First-principles data

Within PBE, MgB2 (P6/mmm) (on the lattice of YB2) is found to have a DOS near E_F (about ±0.2 eV) of 0.266 states/eV per atom and a mean Fermi velocity ⟨v_F⟩ of 7.728 10⁵ m/s.
WC-type hafnium monosulfide was studied in PBEsol, where its DOS near E_F (about ±0.2 eV) equals 0.065 states/eV per atom, its modulus of rigidity (Hill average) equals 103.3 GPa, its Young's modulus E in the Hill approximation equals 257.2 GPa, its stiffness matrix element C11 equals 254.9 GPa, its stiffness matrix element C12 equals 105.4 GPa and its stiffness matrix element C13 equals 123.3 GPa.
Within PBEsol, HfTiC (R3m) is found to have a DOS near E_F (about ±0.2 eV) of 0.573 states/eV per atom, a mean Fermi velocity ⟨v_F⟩ of 3.268 10⁵ m/s, a modulus of rigidity (Hill average) of 81.98 GPa, a Young's modulus E in the Hill approximation of 206.4 GPa, a stiffness matrix element C11 of 311.9 GPa and a stiffness matrix element C12 of 75.82 GPa.
Within PBE, L10 NiCu (P4/mmm, No. 123) (remark: doubtful) is found to have a DOS near E_F (about ±0.2 eV) of 1.210 states/eV per atom.
Within PBE, rock-salt scandium monoarsenide (under biaxial strain of +2% in the (001) plane) is found to have a DOS near E_F (about ±0.2 eV) of 0.136 states/eV per atom, an E(ε) − E(0) of 10.10 meV per atom and a direction-averaged in-plane stress σ_ip (positive for tension) of 3.791 GPa.
Within PBEsol, ordered Hf0.5Ti0.5C (I41/amd, No. 141) is found to have a DOS near E_F (about ±0.2 eV) of 0.143 states/eV per atom, a modulus of rigidity (Hill average) of 182.1 GPa, a Young's modulus E in the Hill approximation of 440.6 GPa, a stiffness matrix element C11 of 531.2 GPa, a stiffness matrix element C12 of 109.0 GPa and a stiffness matrix element C13 of 115.2 GPa.
Within BLYP, C54-titanium disilicide (under biaxial strain of -1% in the (001) plane) is found to have a DOS near E_F (about ±0.2 eV) of 0.393 states/eV per atom, an E(ε) − E(0) of 2.526 meV per atom and a direction-averaged in-plane stress σ_ip (positive for tension) of -2.662 GPa.
AgCuTi (P3m1) was studied in PBEsol, where its DOS near E_F (about ±0.2 eV) equals 0.830 states/eV per atom, its mean Fermi velocity ⟨v_F⟩ equals 3.371 10⁵ m/s, its modulus of rigidity (Hill average) equals 29.78 GPa, its Young's modulus E in the Hill approximation equals 82.84 GPa, its stiffness matrix element C11 equals 173.7 GPa and its stiffness matrix element C12 equals 98.88 GPa.
α-elemental tin (Fd-3m, No. 227) was studied in PBE+D3(BJ) (remark: doubtful), where its DOS near E_F (about ±0.2 eV) equals 0.067 states/eV per atom.
Within LDA, AlB2-type NbB2 (P6/mmm) (at 8 GPa) is found to have a DOS near E_F (about ±0.2 eV) of 0.316 states/eV per atom and a mean Fermi velocity ⟨v_F⟩ of 8.710 10⁵ m/s.
Within r2SCAN, WMoCAl (P3m1, No. 156) (in the unit cell of WMoCSi) is found to have a DOS near E_F (about ±0.2 eV) of 0.466 states/eV per atom, a mean Fermi velocity ⟨v_F⟩ of 3.899 10⁵ m/s, an isotropically averaged Drude plasma energy of 4.215 eV, a free-carrier plasma energy in the ab plane of 4.704 eV, a c-axis unscreened plasma energy of 3.008 eV and a direction-averaged resistivity scaling figure of merit (ρ_0λ) of 12.07 10⁻¹⁶ Ω m².
Within PBE, Ga2NP (R3m) (on the lattice of Al2NP) is found to have a DOS near E_F (about ±0.2 eV) of 0.078 states/eV per atom.
Within r2SCAN, HfMoC (hafnium molybdenum carbide) (P3m1, No. 156) is found to have a DOS near E_F (about ±0.2 eV) of 0.487 states/eV per atom, a mean Fermi velocity ⟨v_F⟩ of 2.140 10⁵ m/s, an isotropically averaged Drude plasma energy of 1.796 eV, a free-carrier plasma energy in the ab plane of 1.887 eV, a c-axis unscreened plasma energy of 1.598 eV and a direction-averaged resistivity scaling figure of merit (ρ_0λ) of 32.66 10⁻¹⁶ Ω m².
Within r2SCAN, AuCu3-type YIn3 (Pm-3m, No. 221) (under biaxial strain of +1.5% in the (001) plane, other dimensions fixed) is found to have a DOS near E_F (about ±0.2 eV) of 0.421 states/eV per atom, a mean Fermi velocity ⟨v_F⟩ of 7.699 10⁵ m/s, an isotropically averaged Drude plasma energy of 6.420 eV, a free-carrier plasma energy in the ab plane of 6.280 eV, a c-axis unscreened plasma energy of 6.689 eV and a direction-averaged resistivity scaling figure of merit (ρ_0λ) of 11.50 10⁻¹⁶ Ω m².
hcp Zn (P63/mmc) was studied in rSCAN, where its DOS near E_F (about ±0.2 eV) equals 0.182 states/eV per atom.
Cd3SnS4 (cadmium tin sulfide) (P4/mmm, No. 123) was studied in PBEsol, where its DOS near E_F (about ±0.2 eV) equals 0.120 states/eV per atom, its modulus of rigidity (Hill average) equals 34.27 GPa, its Young's modulus E in the Hill approximation equals 89.43 GPa, its stiffness matrix element C11 equals 114.8 GPa, its stiffness matrix element C12 equals 65.99 GPa and its stiffness matrix element C13 equals 44.99 GPa.